When TaCl5 on NH-covered TiN(111) (θ = 1 ML NH, next-layer N sites) (coverage 1.08 per nm², intact) is calculated with r2SCAN+rVV10 (remark: an idealized termination), the d_min(Ta_ads···H_surf), nonbonded is 3.21 Å and the largest Δd(Ta-Cl) on adsorption is 0.074 Å.